When monoclinic In2Ga2SSe3 (Pm, monoclinic) is calculated with rev-vdW-DF2, the E_form is -0.54 eV per atom.